Simulation summary

## monoclinic YAuTe₂ in #8
r2SCAN+rVV10 shifted to the HSE06 gap results
principal refractive index at 589 nm (44° from a): 4.12
n(589 nm) at 28° from c: 4.28
RI at 589 nm (along b): 4.68

## triclinic LaTi₄(PO₄)₆ in #1
r2SCAN+U shifted to the HSE06 gap results
n(589 nm) at 31° from c: 1.72
principal refractive index at 589 nm approximately along b*: 1.79
principal refractive index at 589 nm (6° from a): 1.82